{"formula": "Bi₃SbTe₆", "sg": "Cm", "xc": "PBE+D3(BJ)", "volume [Å³/atom]": 33.1}
{"formula": "ScAl2Ga3As6", "sg": "P31m", "xc": "GFN1-xTB (tight binding)", "volume [Å³/atom]": 21.9}